DFT results

With HSE06, we obtain for calcium thorium telluride (Ca6ThTe8) [No. 225] a computed bandgap energy of 2.12 eV.
Calculations on strontium zinc germanide (SrZn2Ge2) [No. 129] with r2SCAN yield an average QTAIM atomic volume of Sr of 18.9 Å3, an average QTAIM atomic volume of Zn of 16.7 Å3 and an average QTAIM atomic volume of Ge of 24.4 Å3.
With r2SCAN, we obtain for Nb2CoB2 [Immm] a magnitude of e²qQ/h at the Co site of 13.9 MHz, a max. NQR freq. (Co) of 2.93 MHz, a main component V_zz of the EFG tensor at B of 0.40 ×10²¹ V/m², a quadrupole asymmetry parameter for boron of 0.48, a magnitude of e²qQ/h at the B site of 0.391 MHz and a max. NQR freq. (B) of 0.203 MHz.
Calculations on barium strontium titanium oxide (Ba3Sr5Ti8O24) [No. 123] with HSE06 yield a computed band gap including spin-orbit coupling of 3.28 eV.
With r2SCAN, we obtain for AgCuCdSiS4 [No. 82] a basal-plane hole effective mass of 1.2 mₑ and a hole eff. mass (c direction) of 1.4 mₑ.
With r2SCAN+rVV10, we obtain for Ag3ZrBr2Cl6 [No. 12] an optical reflectivity R at 450 nm of 17 %, an optical reflectivity R at 550 nm of 12 %, an optical reflectivity R at 633 nm of 10 % and an optical reflectivity R at 650 nm of 9 %.
Calculations on the Sc-Mg-In compound ScMg2In [No. 38] with r2SCAN yield an occupation n_3d per Sc atom of 2.1, an occupied Sc 3d band center relative to the Fermi level of -1.22 eV, an occupation n_5s per In atom of 1.5, an occupied In 5s band center relative to the Fermi level of -5.80 eV, an occupation n_5p per In atom of 3.2 and an occupied In 5p band center relative to the Fermi level of -2.32 eV.
With r2SCAN, we obtain for lanthanum aluminum germanide (La2Al2Ge3) [No. 12] a 11 component of the elastic stiffness tensor in Voigt notation of 133 GPa, a 12 component of the elastic stiffness tensor in Voigt notation of 37.9 GPa, a 13 component of the elastic stiffness tensor in Voigt notation of 47.7 GPa, a 22 component of the elastic stiffness tensor in Voigt notation of 117 GPa, a 23 component of the elastic stiffness tensor in Voigt notation of 61.1 GPa and a 33 component of the elastic stiffness tensor in Voigt notation of 93.9 GPa.
With r2SCAN, we obtain for the Ca-Sc-Pt compound CaSc3Pt8 [No. 160] a closest Pt–Pt contact distance of 2.63 Å, a shortest Sc–Pt distance of 3.04 Å and a shortest Ca–Pt distance of 3.11 Å.
With r2SCAN+rVV10, we obtain for Ag2TeS3 [No. 36] a density of states effective mass for electrons of 2.3 mₑ, a 300 K effective density of conduction-band states N_C of 9e+19 cm⁻³, a gap to the next-higher conduction band of 0.00 eV, an effective mass of a hole (m*_h) of 1.5 mₑ, an effective hole mass for density of states calculations of 2.4 mₑ and an effective density of states in the valence band at 300 K of 9.3e+19 cm⁻³.
With r2SCAN+U+rVV10, we obtain for In2VBr5 [Fmm2] a shortest V–Br distance of 2.34 Å and a shortest In–Br distance of 3.20 Å.
With r2SCAN, we obtain for the Ba-Ca-Pt-In compound Ba2CaPt4In3 [No. 115] a L* of 77, a CIE a* of 0.00, a CIELAB b* of 16 and a chroma C* of 16.
Calculations on francium zinc phosphide (FrZn4P3) [No. 123] with HSE06 yield a computed bandgap energy of 0.85 eV.
With r2SCAN, we obtain for Eu4MgTi3O12 [P-1] a ΔE_f of -3.40 eV/atom.
With r2SCAN, we obtain for chalcopyrite-type BeSiP2 a hydrostatic pressure coefficient of the energy gap of -23.5 meV/GPa, a computed volume deformation potential of the band gap a_V of 2.35 eV, a computed direct band gap deformation potential ∂E_g,dir/∂ln V of 2.35 eV and a K of 99.9 GPa.
With r2SCAN, we obtain for copper zinc germanide (Cu5ZnGe) [No. 65] a magnitude of e²qQ/h at the Ge site of 31.8 MHz and a max. NQR freq. (Ge) of 5.22 MHz.